Computed values

crystal & space group & theory & result \\
\hline
MnZnCa2O5 & Cmc21 & r²SCAN+U & abs(CQ) for Mn 46.3 MHz; highest Mn NQR frequency 13.1 MHz \\
BiNi2Sc5 & I4/mcm & r²SCAN & abs(CQ) for Bi 5.21 MHz; highest Bi NQR frequency 0.868 MHz \\
ZnRuSc2 & P4/mmm & r²SCAN & abs(CQ) for Ru 65.5 MHz; highest Ru NQR frequency 19.7 MHz; Vzz(Zn) -0.51 ×10²¹ V/m²; quadrupole asymmetry parameter for zinc 0.00; abs(CQ) for Zn 1.50 MHz; highest Zn NQR frequency 0.450 MHz \\
Ga3PtCa3Ge2 & P-62m & r²SCAN & abs(CQ) for Ga 28.3 MHz; highest Ga NQR frequency 14.4 MHz; Vzz(Ge) -17.1 ×10²¹ V/m²; quadrupole asymmetry parameter for germanium 0.00; abs(CQ) for Ge 81.1 MHz; highest Ge NQR frequency 13.5 MHz \\